With ωB97M-V//ωB97X-D3(BJ), we obtain for the gas-phase dissociative electron attachment e⁻ + CH2FCH=CH2 → CH2FCCH2⁻ (as loosely held pieces) + H (parent molecule: 3-fluoropropene) (remark: not checked against measurements) a thermodynamic energy threshold E_thr at 0 K of 2.48 eV. Calculations on the reaction [C4H10O3Si]H* + HfCp(NMe2)3 → [C4H10O3Si]Hf(C5H5)(NMe2)2* + HNMe2 (HfCp(NMe2)3 = (cyclopentadienyl)tris(dimethylamido)hafnium) at a full inhibitor layer of butyltrihydroxysilane (bound by Si(nBu)(OH)3 + OH* → SiC4H11O3* + H2O; 4.2 per nm²) on amorphous HfO2 with 6.7 OH/nm² (1.19 nm² cell) with r2SCAN+rVV10 (remark: not checked against measurements; one patch of a glass that a learned potential made; the reference layer relaxed to a lower form; the separated products may be too high) yield an energy of the separated products relative to the separated reactants of -0.68 eV. With HSE06-D3(BJ)//r2SCAN+rVV10, we obtain for the reaction SiHCl3(g) → SiCl3* + H* (dissociative adsorption; SiCl3 goes to the Ge atom and H to the Si atom) at the two atoms of one dimer (bare Si and bare Ge) on clean Si(001)-2×1 (2.36 nm² cell) (remark: not checked against measurements) an adsorption energy of the reactant before it reacts (negative values mean binding) of -0.58 eV and an E_rxn (product vs. separated reactants) of -2.33 eV. Calculations on a substitutional tantalum impurity at the gallium site in gallium mononitride (charge +2, no free-carrier scattering, 1e20 defects/cm³) with r2SCAN + T-matrix and Boltzmann transport (remark: this method missed its lab check on dopants that give free carriers) yield an average defect scattering rate of 1 THz phonons from mass contrast alone of 0.13 ns⁻¹, an average defect scattering rate of 1.5 THz phonons from mass contrast alone of 0.82 ns⁻¹, an average defect scattering rate of 2 THz phonons from mass contrast alone of 3.6 ns⁻¹, an average defect scattering rate of 3 THz phonons from mass contrast alone of 67 ns⁻¹, an average defect scattering rate of 4 THz phonons from mass contrast alone of 82 ns⁻¹ and an average defect scattering rate of 6 THz phonons from mass contrast alone of 32 ns⁻¹. Calculations on a substitutional carbon impurity at the silicon site in dizirconium silicide [I4/mcm] with GGA-PBEsol (remark: not checked against measurements) yield a defect formation energy relative to the lowest-energy C site at the Zr-rich limit where a native defect becomes spontaneous of 0.00 eV, a defect formation energy relative to the lowest-energy C site at the Si-rich limit where a native defect becomes spontaneous of 2.10 eV and a relative formation energy of C (most stable site = 0) at chemical potentials midway between the two limits of 0.26 eV. With ωB97X-D3(BJ), we obtain for the product complex of the gas-phase protolysis Ru(C2H5)Cp(CO)2 + HI → Ru(C2H5)I(CO)2 + CpH (singlet) a H–C distance (bond formed in the reaction) of 1.11 Å and a Mayer bond order of the H–C bond formed in the reaction of 0.91. With ωB97M-V//ωB97X-D3(BJ), we obtain for the gas-phase ion-pair formation e⁻ + AlCl(NHMe) → AlCl⁻ + NHMe⁺ (rearranged) + e⁻ (remark: not checked against measurements) a thermodynamic energy threshold E_thr at 0 K of 7.91 eV. Calculations on the gas-phase formation of Mo(C2H5)F4 and Zn(C2H5)F from MoF5 and Zn(C2H5)2 via ligand exchange with r2SCAN-D4//ωB97X-D3(BJ) (remark: not checked against measurements) yield a reaction enthalpy ΔHr (298 K) of -43.8 kJ mol⁻¹. With a collision-limit estimate on ωB97M(2)//PBE0-D3(BJ) with Lindemann falloff, we obtain for the gas-phase reaction Mo((CH3)3CN)2(N(CH3)2)2 → Mo((CH3)3CN)(N(CH3)2)2 + (CH3)3CN (remark: not checked against measurements; a ground state's spin is unsure; a species has a lower, rearranged form; the products need a change of spin) an upper-limit log10 k (k in s⁻¹) at 300 °C with 100 Pa of N2 as bath gas of -23.9. With r2SCAN+rVV10, we obtain for a Zr atom (in C8H26N4Zr; bonded to 4 N, and to 2 O of the surface) of reacted Zr(NMe2)4 (turned into C8H26N4Zr (with H2 from the slab, on O)) on hydroxylated α-cristobalite SiO2(101) (single silanols, 4.9 OH/nm²) (coverage 0.61 per nm²) (remark: other products may be lower) a shortest Zr–N bond of 2.04 Å, a largest bond length d(Zr–N) of 2.45 Å, a shortest adsorbate–surface Zr–O distance of 2.03 Å, a distance from Zr to the farthest surface O atom bonded to it of 2.56 Å and a height along the surface normal, measured from the adsorbate-free slab's topmost heavy atom of 1.5 Å. Calculations on the gas-phase reaction Al(EtCp) → Al(CH3) + cyclo[C(CH2)CHCHCHCH] with ωB97M-V//PBE0-D3(BJ) (remark: this method missed its lab check on main-group barriers) yield a single-step activation enthalpy at 298 K of 276.8 kJ mol⁻¹. With GGA-PBEsol, we obtain for the polar Pca2₁ phase of HfO2 with 6.25 cat.% Al and 6.25 cat.% Ta (stress-free, one quasi-random Hf28Al2Ta2O64 cell, single domain, axis 1 the long one and 3 along the polarization as counted from fluorite) (remark: not checked against measurements) an elastic constant C11 of 339 GPa, an elastic constant C22 of 387 GPa, an elastic constant C33 of 387 GPa, an elastic constant C23 of 129 GPa, an elastic constant C13 of 99 GPa and an elastic constant C12 of 130 GPa. Calculations on Ca3Ir4Si4 [I-43m] (r2SCAN structure) with r2SCAN + Boltzmann transport with a constant mean free path (remark: not checked against measurements) yield a three-axis-averaged transverse orbital Δρ/ρ(0) at Bℓ = 100 T nm (ℓ the mean free path) of 2.4 %, a three-axis-averaged transverse orbital Δρ/ρ(0) at Bℓ = 1000 T nm (ℓ the mean free path) of 63 %, an ordinary (orbital) longitudinal magnetoresistance averaged over three axes at a field–mean-free-path product of 100 T nm of 1.6 % and an ordinary (orbital) longitudinal magnetoresistance averaged over three axes at a field–mean-free-path product of 1000 T nm of 32 %. With r2SCAN + Landauer transport, we obtain for the Σ5 (310) symmetric tilt grain boundary about the [001] axis in L12 Al3Sc, with Si substituting for Sc (0.95 solute atoms per nm²) (remark: this method missed its lab check on pure metals' clean boundaries; may not be converged) a RA_doped − RA_clean of 0.080 fΩ m², a RA product of 1.87 fΩ m², a mean electron reflectivity of 52.0 % and a ballistic Landauer conductance per unit area of 0.2775 ×10¹⁵ S/m². With RPBE//rev-vdW-DF2, we obtain for MeCpH adsorbed on Rh(211) (MeCpH: 1-methylcyclopentadiene) (remark: the same calculation in rev-vdW-DF2 missed its lab check) an adsorption energy, with more negative values meaning stronger binding of -1.40 eV and a formation energy w.r.t. CH4(g) + H2(g) of 5.73 eV. With PBEsol ΔSCF on r2SCAN+rVV10 geometries, we obtain for a P atom (in PH2; bonded to 2 H, and to Si and Ti of the surface) of reacted PH3 (split into PH2 (on Si and Ti) and H (on Si and Ti)) on bare C54-phase TiSi2(001) (coverage 0.64 per nm²) (remark: its lab check passed, but had no case like this; the thin slab distorts; the surface is metastable, as it has a lower form; other products may be lower) a P 2p3/2 core-level binding energy relative to EF (calibrated against one experimental peak) of 129.83 eV.